First-principles data

gaseous TaOCl2⁻ (singlet, anion of: dichlorooxotantalum) was studied in r²SCAN-D4//ωB97X-D3(BJ), where its electronic energy of the triplet state with respect to the singlet state equals 0.14 eV. Within B2GP-PLYP-D3(BJ)//ωB97X-D3(BJ), gaseous IrO2Cl2⁺ (singlet, cation of: dichlorodioxoiridium) is found to have an electronic energy of the triplet state with respect to the singlet state of 1.13 eV. gaseous Ir(dmae) (name: (2-dimethylaminoethoxo)iridium) was studied in B2GP-PLYP-D3(BJ)//ωB97X-D3(BJ), where its electronic energy of the triplet state with respect to the singlet state equals 0.40 eV. Within B2GP-PLYP-D3(BJ)//ωB97X-D3(BJ), gaseous RhCl2Br (name: bromodichlororhodium) (remark: a ground state's spin is unsure) is found to have an electronic energy of the triplet state with respect to the singlet state of 0.11 eV and a relative electronic energy of the quintet (singlet = 0) of 0.41 eV. Within ωB97M-V//ωB97X-D3(BJ), gaseous Mo(MeCp)(CO)(NO) (name: carbonyl(methylcyclopentadienyl)(nitrosyl)molybdenum) is found to have an electronic energy of the triplet state with respect to the singlet state of 0.23 eV. gaseous TaO(NH2) (name: amidooxotantalum) was studied in PBE0-D3(BJ)//ωB97X-D3(BJ), where its electronic energy of the triplet state with respect to the singlet state equals 0.26 eV. gaseous TaCl2(OMe) (name: dichloro(methoxo)tantalum) was studied in PBE0-D3(BJ)//ωB97X-D3(BJ), where its electronic energy of the triplet state with respect to the singlet state equals 0.02 eV. Within B2GP-PLYP-D3(BJ)//ωB97X-D3(BJ), gaseous Ir(Me-amd) (name: (N,N'-dimethylacetamidinato)iridium) is found to have an electronic energy of the triplet state with respect to the singlet state of 0.45 eV. Within B2GP-PLYP-D3(BJ)//ωB97X-D3(BJ), gaseous RhI3 (name: rhodium triiodide) (remark: a ground state's spin is unsure) is found to have an electronic energy of the triplet state with respect to the singlet state of 0.71 eV. Within r²SCAN-D4//ωB97X-D3(BJ), gaseous Zn(NHtBu)⁺ (singlet, cation of: (tert-butylamido)zinc) (remark: the ion is at best metastable) is found to have an electronic energy of the triplet state with respect to the singlet state of 0.13 eV. gaseous MoCp2Cl⁺ (singlet, cation of: chlorobis(cyclopentadienyl)molybdenum) was studied in PBE0-D3(BJ)//ωB97X-D3(BJ) (remark: a ground state's spin is unsure), where its electronic energy of the triplet state with respect to the singlet state equals -0.03 eV. Within B2GP-PLYP-D3(BJ)//ωB97X-D3(BJ), gaseous Hf(NCO)⁺ (singlet, cation of: (isocyanato)hafnium) is found to have an electronic energy of the triplet state with respect to the singlet state of 0.33 eV. gaseous IrO2⁺ (singlet, cation of: iridium dioxide) was studied in r²SCAN-D4//ωB97X-D3(BJ), where its electronic energy of the triplet state with respect to the singlet state equals 0.07 eV. Within r²SCAN-D4//ωB97X-D3(BJ), gaseous IrH2F (name: fluorodihydridoiridium) is found to have an electronic energy of the triplet state with respect to the singlet state of 0.25 eV. Within r²SCAN-D4//ωB97X-D3(BJ), gaseous ZrOCl⁻ (singlet, anion of: chlorooxozirconium) is found to have an electronic energy of the triplet state with respect to the singlet state of 0.11 eV. Within B2GP-PLYP-D3(BJ)//ωB97X-D3(BJ), gaseous Ta(NEt2)2⁺ (singlet, rearranged, cation of: bis(diethylamido)tantalum) (remark: a ground state's spin is unsure) is found to have an electronic energy of the triplet state with respect to the singlet state of 0.04 eV.